Simulation summary

Q: What does r²SCAN give for an yttrium substitutional on strontium (Y_{Sr}) in PtSrAs in I4_1md (1 in 10)?
A: The ΔE_sub is -0.54 eV.